- RuVO4 (space group P2_1/c), double counting: following, bands: r2scan, kelvin: 600: r²SCAN+DMFT at 600 K (remark: with mostly assumed scattering) κe(600 K) from paramagnetic DMFT 3.8 W m-1 K-1